Simulation summary

We ran DFT (r2SCAN) on the (001) surface of AgZn4 (space group Immm) (13.6 Å film) and found that its surface energy is 1.20 J/m².

We ran rev-vdW-DF2 on a 2D slab of NbMoS2Se2 (space group No. 8) (1 layer) and found that its calculated band gap is 0.00 eV.

We ran rev-vdW-DF2 on Pt7Ag (space group No. 225) and found that its density of states within about 0.4 eV of the Fermi level is 1.182 states/eV per atom.

We ran evGW0@PBEsol on a Ni-on-Ti substitution in cubic strontium titanate (space group No. 221) (7.14% Ni) and found that its calculated widest gap near the Fermi level is 3.011 eV and its calculated gap between filled and empty levels is 3.011 eV. Measurements on undoped SrTiO3 (perovskite, Pm-3m) find a band gap of 3.3 eV.

When a (100) slab of NbW4 (space group No. 12) (13.0 Å film) is calculated with HSE03 (remark: doubtful: it includes the strain energy of another functional's geometry), the surface energy is 3.82 J/m².

When a neutral missing Pd atom (next to 4 Cu and 8 Pd) in Pd6CuBi (space group No. 123) (32-atom cell) is calculated with DFT (PBEsol), the density of states within about 0.4 eV of the Fermi level is 0.886 states/eV per atom.

When a (11-20) slab of Zr3Ta2AlC2 (space group No. 156) (4.7 Å film) is calculated with DFT (r2SCAN), the density of states within about 0.2 eV of the Fermi level is 0.832 states/eV per atom.

When ordered Cs0.2Rb0.8Br (space group No. 139) is calculated with vdW-DF-C09, the mean electron effective mass is 0.37 electron masses.

We ran MACE-MPA-0 (machine-learned potential) on Y7Pd2Se2 (space group No. 44) and found that its bulk modulus is 64 GPa.

We ran DFT (PBEsol) on Ca2Rh (space group No. 225) and found that its density of states within about 0.2 eV of the Fermi level is 0.803 states/eV per atom and its mean Fermi velocity is 3.814 10⁵ m/s.

When Au substituting for Sb in rhombohedral Sb (space group R-3m) (6.25% Au) is calculated with optB88-vdW, the density of states within about 0.4 eV of the Fermi level is 0.398 states/eV per atom.

When Ge substituting for Al (site 1 of 4) in Mg3LaAl8 (space group P3m1) (12.5% Ge) is calculated with DFT (LDA), the density of states within about 0.4 eV of the Fermi level is 0.440 states/eV per atom.

We ran r2SCAN+D3(BJ) on a Se-on-Br substitution (4-fold site) in RbCu2Br3 (space group No. 63) (1 in 12) and found that its substitution energy is 0.70 eV.

We ran PET-MAD-S 1.6 (machine-learned potential) on AuAgSb (space group F-43m) and found that its longitudinal speed of sound in a polycrystal is 2.974 km/s, its transverse speed of sound in a polycrystal is 0.901 km/s and its elastic Debye temperature is 108.3 K.

We ran HSE12 on a neutral Cu-on-Sb antisite defect in EuCuSb (space group No. 194) (24-atom cell) (remark: doubtful) and found that its density of states within about 0.4 eV of the Fermi level is 0.133 states/eV per atom.

When Nb9Ni2Pt16 (space group No. 12) (middle pair) is calculated with DFT (PBEsol), the density of states within about 0.4 eV of the Fermi level is 0.580 states/eV per atom and the interaction energy of the pair (negative for attraction) is -0.048 eV.